Crystal  Space group  Case  Theory  Remark  ΔEf [eV]
Al3GaIn2N6  P3m1, trigonal  neutral vacancy on the In sublattice (site 2 of 2), 36-atom supercell, elemental reference states  SevenNet-0 (machine-learned potential)  -  5.28
Sn3GeO8  Immm, orthorhombic  neutral vacancy on the O sublattice (site 2 of 3), 24-atom supercell, elemental reference states  PBE  -  3.73
Ga2AsBi  R3m, rhombohedral  neutral vacancy on the Ga sublattice (next to 1 As and 3 Bi), 28-atom supercell, elemental reference states  r2SCAN  doubtful: it includes the strain energy of another functional's geometry  0.52
Sn2NbS4Se2  P3m1, trigonal  neutral antisite S on the Se sublattice (next to 3 Nb), 36-atom supercell, elemental reference states  optB86b-vdW  doubtful: it includes the strain energy of another functional's geometry  -0.43
GaInO3  R-3, rhombohedral  neutral vacancy on the Ga sublattice, 40-atom supercell, elemental reference states  PET-OMat-S+D3(BJ) (machine-learned potential)  -  9.50
CdKCl3  Pm-3m, cubic  neutral vacancy on the Cd sublattice, 40-atom supercell, elemental reference states  PBEsol  doubtful  4.40
2H delafossite CuGaO2  -  neutral H interstitial defect, 32-atom supercell, elemental reference states  PBE+D4  doubtful: it includes the strain energy of another functional's geometry  0.65
Mn2CaSi4O12  C2, monoclinic  neutral vacancy on the O sublattice (site 2 of 6), 38-atom supercell, elemental reference states  r2SCAN  -  6.09
Hg3CdSeTe3  Pmm2, orthorhombic  neutral Cd self-interstitial, 32-atom supercell, elemental reference states  PET-OMAD-S (machine-learned potential)  -  0.74
SnGe2  P-6m2  neutral Ge interstitial, 36-atom cell, Sn-rich  PET-OMat-S (machine-learned potential)  -  1.66
BiY2O2  I4/mmm, tetragonal  neutral Y self-interstitial, 25-atom supercell, elemental reference states  r2SCAN+D3(BJ)-ATM  doubtful: it includes the strain energy of another functional's geometry  3.51
MoV4Ta  F-43m, cubic  neutral antisite vanadium on the Ta sublattice, 24-atom supercell, elemental reference states  PBEsol  -  0.74
Bi2PbTe4  R3m, rhombohedral  neutral antisite Bi on the Pb sublattice, 28-atom supercell, elemental reference states  rev-vdW-DF2  -  0.50
LaSc3N4  Cmmm  neutral La vacancy, 32-atom cell, from the pure elements  optB88-vdW  doubtful: it includes the strain energy of another functional's geometry  6.22
NiGa2S4  C2/m  neutral Ga interstitial, 28-atom cell, from the pure elements  LDA  doubtful: it includes the strain energy of another functional's geometry  0.09
NbTaY2O8  C2, monoclinic  neutral vacancy on the O sublattice (site 4 of 4), 24-atom supercell, elemental reference states  LDA  doubtful: it includes the strain energy of another functional's geometry  6.93
TiTaSi4  Amm2  neutral Si vacancy (site 2 of 4), 30-atom cell, from the pure elements  PET-MAD-S 1.6 (machine-learned potential)  -  -0.02
SiGe  Pmc2_1, orthorhombic  neutral vacancy on the Si sublattice (next to 3 Ge and 1 Si), germanium-rich, 24 atoms/cell  LDA  -  2.77
CuPt-ordered Ga2AsSb  -  neutral vacancy on the As sublattice, 28-atom supercell, elemental reference states  PBEsol  -  2.42
Zn3CdMg2O6  P3m1, trigonal  neutral Mg self-interstitial, 36-atom supercell, elemental reference states  LDA  doubtful: it includes the strain energy of another functional's geometry  -1.21
GaAl4Sb5  Cm  neutral Ga interstitial, 30-atom cell, from the pure elements  LDA  doubtful: it includes the strain energy of another functional's geometry  1.25
AlGa3N4  P3m1, trigonal  neutral antisite Al on the Ga sublattice (site 3 of 3), 32-atom supercell, elemental reference states  LDA  -  -1.84
HfSnGe2O8  I-4  neutral H interstitial, 24-atom cell, from the pure elements  PBEsol  doubtful: it includes the strain energy of another functional's geometry  1.10
NiLaSi  I4_1md, tetragonal  neutral La self-interstitial, 30-atom supercell, elemental reference states  r2SCAN  doubtful: it includes the strain energy of another functional's geometry  2.32